Calculated properties

SnGe4Si (space group P1, No. 1), As_Sn center (next to 2 Ge and 2 Si), 1 in every 4 substituted by DFT-PBEsol => electronic DOS in a window of about ±0.4 eV centered on the Fermi energy 0.168 states/eV per atom
La2Pt2Si3Ge (space group Amm2) by DFT-PBEsol => electronic DOS in a window of about ±0.4 eV centered on the Fermi energy 0.358 states/eV per atom, Hill-averaged shear modulus G_H 60.67 GPa, Young's modulus E in the Hill approximation 156.3 GPa, maximum zone-centre vibrational frequency of the computational cell 344.6 cm-1, LaPtGe2–LaPtSi2 mixing energy (Cmcm endmembers as reference) -22.61 meV/atom, Poisson's ratio (Voigt–Reuss–Hill average) 0.288
WTa5Nb (space group Cm) by PET-MAD-S 1.6 (machine-learned potential) => volume per atom 18 A^3/atom
SnGe4SiN8 (space group F-43m), neutral Si-on-Ge antisite, 28-atom cell, from the pure elements by WC (remark: doubtful: it includes the strain energy of another functional's geometry) => formation energy E_f -2.7 eV